DFT results

compound, symmetry, system, functional, remark, result
Y2Co2In, Immm, -, MACE-MPA-0 (machine-learned potential), -, ω_max(Γ) of the simulation cell 231.5 1/cm
SnHgRb2Te4, "I-42m, tetragonal", -, DFT (PBEsol), without LO-TO splitting, ω_max(Γ) 183 1/cm
Mg2NBr, R-3m, -, DFT (PBEsol), doubtful: two programs disagree under PBEsol, lattice thermal conductivity κL along c at 300 K 4.149 W m⁻¹ K⁻¹
Cu5Si, "R32, rhombohedral", -, DFT (PBEsol), -, phonon-limited in-plane resistivity ρab at 300 K 7.656 micro-ohm cm; ρph(300 K) along c 7.219 micro-ohm cm; electron-phonon interaction constant lambda 0.291; electronic MFP λe (T = 300 K) 14.48 nm
Al3GaN2As2, "P3m1, trigonal", at the lattice parameters of GaAl3N2P2, r2SCAN meta-GGA, without LO-TO splitting, ω_max(Γ) 739 1/cm
LuCsO2, "P6_3/mmc, hexagonal", -, r2SCAN meta-GGA, -, V/N 18 Å3/atom
B3AsPSb, "Cm, monoclinic", -, DFT-LDA, -, ΔE_mix vs. Imm2 B3As2Sb and Imm2 B3P2Sb 2.389 meV/atom
BiCu3S4, "P-43m, cubic", -, PET-OMAD-S (machine-learned potential), -, bulk elastic modulus 75 GPa